Simulation summary

compound & case & functional & remark & result \\
\hline
reaction Ni(acac)2(g) + 2 SiH2Cl2(g) → NiSi(s) + 2 Hacac(g) + SiCl2(g) + 2 HCl(g) & Hacac: acetylacetone (enol), acac: acetylacetonate & r²SCAN+rVV10//rev-vdW-DF2 & this method missed its lab check, putting depositions too far uphill & electronic energy change of the reaction, ΔE 1.90 eV; Gibbs free energy of reaction at 200 °C and 1 bar partial pressure of each gas 0.42 eV; Gibbs free energy of reaction at 300 °C and 1 bar partial pressure of each gas 0.12 eV; Gibbs free energy of reaction at 400 °C and 1 bar partial pressure of each gas -0.18 eV \\
reaction Ni(Me-amd)2(g) + 4 NH3(g) → Ni(s) + 8 HCN(g) + 11 H2(g) & Me-amd: N,N'-dimethylacetamidinate & RPBE//rev-vdW-DF2 & this method missed its lab check, putting depositions too far uphill & electronic energy change of the reaction, ΔE 13.51 eV; Gibbs free energy of reaction at 200 °C and 1 bar partial pressure of each gas 1.73 eV; Gibbs free energy of reaction at 300 °C and 1 bar partial pressure of each gas -0.15 eV; Gibbs free energy of reaction at 400 °C and 1 bar partial pressure of each gas -2.06 eV \\
the reaction Co(iPr-amd)2(g) + 9/10 (CH3)3CNH2(g) → Co(s) + 9/10 CH3C(CH2)NH2(g) + 39/10 CH3CH2CH3(g) + 6/5 CHCNH2(g) + 14/5 HCN(g) & iPr-amd: N,N'-diisopropylacetamidinate & rev-vdW-DF2 & this method missed its lab check, putting depositions too far uphill & electronic energy change of the reaction, ΔE 5.62 eV; Gibbs free energy of reaction at 200 °C and 1 bar partial pressure of each gas -0.62 eV; Gibbs free energy of reaction at 300 °C and 1 bar partial pressure of each gas -1.80 eV; Gibbs free energy of reaction at 400 °C and 1 bar partial pressure of each gas -2.97 eV \\
PtF$_6$(g) + Al(CH$_3$)$_3$(g) → Pt(s) + AlF$_3$(g) + 3 CH$_3$F(g) & - & optB88-vdW//rev-vdW-DF2 & this method missed its lab check, putting depositions too far uphill & electronic energy change of the reaction, ΔE -10.93 eV; Gibbs free energy of reaction at 200 °C and 1 bar partial pressure of each gas -11.93 eV; Gibbs free energy of reaction at 300 °C and 1 bar partial pressure of each gas -12.16 eV; Gibbs free energy of reaction at 400 °C and 1 bar partial pressure of each gas -12.37 eV \\
reaction Mo(C6H6)2(g) + 13/2 N2H4(g) → MoN(s) + 12 HCN(g) + 13 H2(g) & - & rev-vdW-DF2 & this method missed its lab check, putting depositions too far uphill & electronic energy change of the reaction, ΔE 11.70 eV; Gibbs free energy of reaction at 200 °C and 1 bar partial pressure of each gas -3.84 eV; Gibbs free energy of reaction at 300 °C and 1 bar partial pressure of each gas -6.32 eV; Gibbs free energy of reaction at 400 °C and 1 bar partial pressure of each gas -8.84 eV \\
reaction Sc(acac)3(g) + SiH3Cl(g) → ScSi(s) + 9/4 CH3C(O)CHCCH2(g) + 15/4 CO(g) + 19/4 H2(g) + HCl(g) & acac: acetylacetonate & rev-vdW-DF2 & this method missed its lab check, putting depositions too far uphill & electronic energy change of the reaction, ΔE 15.43 eV; Gibbs free energy of reaction at 200 °C and 1 bar partial pressure of each gas 7.20 eV; Gibbs free energy of reaction at 300 °C and 1 bar partial pressure of each gas 5.76 eV; Gibbs free energy of reaction at 400 °C and 1 bar partial pressure of each gas 4.31 eV \\
reaction Cu(P(CH3)3)Cp(g) + [Al(CH3)2Cl]2(g) → Cu(s) + AlCp(g) + Al(CH3)Cl2(g) + P(CH3)3(g) + 3 CH3(g) & - & r²SCAN+rVV10//rev-vdW-DF2 & this method missed its lab check, putting depositions too far uphill & electronic energy change of the reaction, ΔE 7.14 eV; Gibbs free energy of reaction at 200 °C and 1 bar partial pressure of each gas 4.00 eV; Gibbs free energy of reaction at 300 °C and 1 bar partial pressure of each gas 3.43 eV; Gibbs free energy of reaction at 400 °C and 1 bar partial pressure of each gas 2.87 eV \\
reaction MoCl5(g) + 13 SiHCl3(g) → MoSi2(s) + 11 SiCl4(g) + 13/2 H2(g) & - & r²SCAN+rVV10//rev-vdW-DF2 & this method missed its lab check, putting depositions too far uphill & electronic energy change of the reaction, ΔE -4.65 eV; Gibbs free energy of reaction at 200 °C and 1 bar partial pressure of each gas -5.54 eV; Gibbs free energy of reaction at 300 °C and 1 bar partial pressure of each gas -5.67 eV; Gibbs free energy of reaction at 400 °C and 1 bar partial pressure of each gas -5.81 eV \\
reaction ZrI4(g) + 7/4 [AlI3]2(g) + 13/2 H2(g) → ZrAl3(s) + 1/2 AlI3(g) + 13 HI(g) & - & optB88-vdW//rev-vdW-DF2 & this method missed its lab check, putting depositions too far uphill & electronic energy change of the reaction, ΔE 14.03 eV; Gibbs free energy of reaction at 200 °C and 1 bar partial pressure of each gas 10.61 eV; Gibbs free energy of reaction at 300 °C and 1 bar partial pressure of each gas 9.98 eV; Gibbs free energy of reaction at 400 °C and 1 bar partial pressure of each gas 9.38 eV \\
reaction 3/2 [RhCl(CO)2]2(g) + 11/4 Si2H6(g) → Rh3Si4(s) + 3/2 SiCl2(g) + 6 CO(g) + 33/4 H2(g) & - & r²SCAN+rVV10//rev-vdW-DF2 & this method missed its lab check, putting depositions too far uphill & electronic energy change of the reaction, ΔE -0.66 eV \\
the reaction 2 AlH(CH3)2(g) + RuO4(g) → RuAl2(s) + 4 CO(g) + 7 H2(g) & - & optB88-vdW//rev-vdW-DF2 & this method missed its lab check, putting depositions too far uphill & electronic energy change of the reaction, ΔE -0.89 eV; Gibbs free energy of reaction at 200 °C and 1 bar partial pressure of each gas -6.36 eV; Gibbs free energy of reaction at 300 °C and 1 bar partial pressure of each gas -7.28 eV; Gibbs free energy of reaction at 400 °C and 1 bar partial pressure of each gas -8.20 eV \\
reaction 3 HfBr4(g) + 9/2 (CH3)2NNH2(g) → Hf3N4(s) + 9/2 CH3NCH2(g) + 12 HBr(g) + 1/2 NH3(g) & - & r²SCAN+rVV10//rev-vdW-DF2 & this method missed its lab check, putting depositions too far uphill & electronic energy change of the reaction, ΔE 7.23 eV; Gibbs free energy of reaction at 200 °C and 1 bar partial pressure of each gas -0.60 eV; Gibbs free energy of reaction at 300 °C and 1 bar partial pressure of each gas -1.86 eV; Gibbs free energy of reaction at 400 °C and 1 bar partial pressure of each gas -3.13 eV \\
reaction Ru(CH2CHCHCH2)(PhEt)(g) + 32/3 O3(g) → Ru(s) + 12 CO2(g) + 8 H2O(g) & PhEt: ethylbenzene & RPBE//rev-vdW-DF2 & this method missed its lab check, putting depositions too far uphill & electronic energy change of the reaction, ΔE -81.73 eV; Gibbs free energy of reaction at 200 °C and 1 bar partial pressure of each gas -86.82 eV; Gibbs free energy of reaction at 300 °C and 1 bar partial pressure of each gas -87.98 eV; Gibbs free energy of reaction at 400 °C and 1 bar partial pressure of each gas -89.12 eV \\
heterogeneous reaction WBr5(gas) + 5 SiH(CH3)3(gas) → W(solid) + 5 SiBr(CH3)3(gas) + 5/2 H2(gas) & - & RPBE//rev-vdW-DF2 & this method missed its lab check, putting depositions too far uphill & electronic energy change of the reaction, ΔE -3.61 eV; Gibbs free energy of reaction at 200 °C and 1 bar partial pressure of each gas -4.30 eV; Gibbs free energy of reaction at 300 °C and 1 bar partial pressure of each gas -4.42 eV; Gibbs free energy of reaction at 400 °C and 1 bar partial pressure of each gas -4.56 eV \\
reaction Ni(iPr-amd)2(g) + 1/2 [Al(N(CH3)2)3]2(g) → NiAl(s) + 2 CH3CH(CH3)NC(CH3)NC(CH3)CH3(g) + 3/2 HN(CH3)2(g) + 3/2 CH3NCH2(g) + H2(g) & iPr-amd: N,N'-diisopropylacetamidinate & optB88-vdW//rev-vdW-DF2 & this method missed its lab check, putting depositions too far uphill & electronic energy change of the reaction, ΔE 3.35 eV; Gibbs free energy of reaction at 200 °C and 1 bar partial pressure of each gas -0.89 eV; Gibbs free energy of reaction at 300 °C and 1 bar partial pressure of each gas -1.67 eV; Gibbs free energy of reaction at 400 °C and 1 bar partial pressure of each gas -2.44 eV \\
the reaction 2 MoCl5(g) + 10/3 (CH3)3CNH2(g) → Mo2N(s) + 10/3 CH3C(CH2)CH3(g) + 7/6 N2(g) + 10 HCl(g) & - & optB88-vdW//rev-vdW-DF2 & this method missed its lab check, putting depositions too far uphill & electronic energy change of the reaction, ΔE 5.72 eV; Gibbs free energy of reaction at 200 °C and 1 bar partial pressure of each gas -1.69 eV; Gibbs free energy of reaction at 300 °C and 1 bar partial pressure of each gas -2.96 eV; Gibbs free energy of reaction at 400 °C and 1 bar partial pressure of each gas -4.23 eV \\
the reaction Ni(CH2CHCH2)Cp(g) + 5 AlH3(N(CH3)3)(g) → NiAl3(s) + AlH2Cp(g) + AlH2(CH2CHCH2)(g) + 5 N(CH3)3(g) + 11/2 H2(g) & - & RPBE//rev-vdW-DF2 & this method missed its lab check, putting depositions too far uphill & electronic energy change of the reaction, ΔE -1.73 eV; Gibbs free energy of reaction at 200 °C and 1 bar partial pressure of each gas -6.02 eV; Gibbs free energy of reaction at 300 °C and 1 bar partial pressure of each gas -6.84 eV; Gibbs free energy of reaction at 400 °C and 1 bar partial pressure of each gas -7.66 eV \\
reaction 5 Ni(CH2CHCH2)Cp(g) + 13 Al(C2H5)3(g) → Ni5Al3(s) + 5 Al(C2H5)2Cp(g) + 5 Al(CH2CHCH2)(C2H5)2(g) + 19 C2H4(g) + 19/2 H2(g) & - & RPBE//rev-vdW-DF2 & this method missed its lab check, putting depositions too far uphill & electronic energy change of the reaction, ΔE 7.53 eV; Gibbs free energy of reaction at 200 °C and 1 bar partial pressure of each gas -7.20 eV; Gibbs free energy of reaction at 300 °C and 1 bar partial pressure of each gas -9.78 eV; Gibbs free energy of reaction at 400 °C and 1 bar partial pressure of each gas -12.32 eV \\
reaction Ir(MeCp)(chd)(g) + 6 NH3(g) → Ir(s) + C6H6(g) + 6 HCN(g) + 21/2 H2(g) & chd: 1,3-cyclohexadiene & r²SCAN+rVV10//rev-vdW-DF2 & this method missed its lab check, putting depositions too far uphill & electronic energy change of the reaction, ΔE 13.59 eV; Gibbs free energy of reaction at 200 °C and 1 bar partial pressure of each gas 4.40 eV; Gibbs free energy of reaction at 300 °C and 1 bar partial pressure of each gas 3.00 eV; Gibbs free energy of reaction at 400 °C and 1 bar partial pressure of each gas 1.56 eV \\
the reaction TiI4(g) + 10 SiH2I2(g) → TiSi2(s) + 8 SiHI3(g) + 6 H2(g) & - & RPBE//rev-vdW-DF2 & this method missed its lab check, putting depositions too far uphill & electronic energy change of the reaction, ΔE 0.61 eV; Gibbs free energy of reaction at 200 °C and 1 bar partial pressure of each gas -0.57 eV; Gibbs free energy of reaction at 300 °C and 1 bar partial pressure of each gas -0.77 eV; Gibbs free energy of reaction at 400 °C and 1 bar partial pressure of each gas -1.00 eV \\
reaction 7 Al(CH3CH(CH2)CH3)3(g) + 2 Ni(acac)2(g) → Ni2Al3(s) + 4 Al(CH3CH(CH2)CH3)2(acac)(g) + 13 CH3C(CH2)CH3(g) + 13/2 H2(g) & acac: acetylacetonate & r²SCAN+rVV10//rev-vdW-DF2 & this method missed its lab check, putting depositions too far uphill & electronic energy change of the reaction, ΔE -2.16 eV; Gibbs free energy of reaction at 200 °C and 1 bar partial pressure of each gas -13.84 eV; Gibbs free energy of reaction at 300 °C and 1 bar partial pressure of each gas -15.90 eV; Gibbs free energy of reaction at 400 °C and 1 bar partial pressure of each gas -17.97 eV \\
reaction HfF$_4$(g) + 4/3 Si$_3$H$_8$(g) → HfSi$_2$(s) + 2 SiF$_2$(g) + 16/3 H$_2$(g), per HfF$_4$ consumed & - & r²SCAN+rVV10//rev-vdW-DF2 & this method missed its lab check, putting depositions too far uphill & electronic energy change of the reaction, ΔE 2.52 eV; Gibbs free energy of reaction at 200 °C and 1 bar partial pressure of each gas -0.33 eV; Gibbs free energy of reaction at 300 °C and 1 bar partial pressure of each gas -0.87 eV; Gibbs free energy of reaction at 400 °C and 1 bar partial pressure of each gas -1.40 eV \\
reaction MoO2(acac)2(g) + 4/3 BH3(g) → Mo(s) + 4/3 BH2OC(CH3)(CHC(CH3)(O))(g) + 10/3 CO(g) + 3 H2(g) & acac: acetylacetonate & rev-vdW-DF2 & this method missed its lab check, putting depositions too far uphill & electronic energy change of the reaction, ΔE 3.64 eV; Gibbs free energy of reaction at 200 °C and 1 bar partial pressure of each gas -0.56 eV; Gibbs free energy of reaction at 300 °C and 1 bar partial pressure of each gas -1.30 eV; Gibbs free energy of reaction at 400 °C and 1 bar partial pressure of each gas -2.04 eV \\
reaction Ti(N(CH3)2)4(g) + SiH4(g) → TiSi(s) + 4 CH3NCH2(g) + 4 H2(g) & - & RPBE//rev-vdW-DF2 & this method missed its lab check, putting depositions too far uphill & electronic energy change of the reaction, ΔE 4.06 eV; Gibbs free energy of reaction at 200 °C and 1 bar partial pressure of each gas -0.49 eV; Gibbs free energy of reaction at 300 °C and 1 bar partial pressure of each gas -1.29 eV; Gibbs free energy of reaction at 400 °C and 1 bar partial pressure of each gas -2.10 eV \\
reaction 1/2 [CoCl2]2(g) + 5/6 Si3H8(g) → CoSi2(s) + 1/2 SiCl4(g) + 10/3 H2(g) & - & RPBE//rev-vdW-DF2 & this method missed its lab check, putting depositions too far uphill & electronic energy change of the reaction, ΔE -3.20 eV; Gibbs free energy of reaction at 200 °C and 1 bar partial pressure of each gas -4.17 eV; Gibbs free energy of reaction at 300 °C and 1 bar partial pressure of each gas -4.35 eV; Gibbs free energy of reaction at 400 °C and 1 bar partial pressure of each gas -4.53 eV \\
reaction 19/13 ZrAl3(s) + ZrCpCl3(g) → 11/13 Al4C3(s) + 32/13 ZrC(s) + 1/2 [AlCl3]2(g) + 5/2 H2(g) & - & RPBE//rev-vdW-DF2 & this method missed its lab check, putting depositions too far uphill & electronic energy change of the reaction, ΔE 0.05 eV; Gibbs free energy of reaction at 200 °C and 1 bar partial pressure of each gas -1.42 eV; Gibbs free energy of reaction at 300 °C and 1 bar partial pressure of each gas -1.58 eV; Gibbs free energy of reaction at 400 °C and 1 bar partial pressure of each gas -1.76 eV \\
reaction Ti(CH3)2Cp2(g) + (CH3)2NNH2(g) → TiN(s) + 2 CpH(g) + CH3NCH2(g) + CH3(g) + CH4(g) & - & optB88-vdW//rev-vdW-DF2 & this method missed its lab check, putting depositions too far uphill & electronic energy change of the reaction, ΔE -0.34 eV; Gibbs free energy of reaction at 200 °C and 1 bar partial pressure of each gas -2.89 eV; Gibbs free energy of reaction at 300 °C and 1 bar partial pressure of each gas -3.35 eV; Gibbs free energy of reaction at 400 °C and 1 bar partial pressure of each gas -3.80 eV \\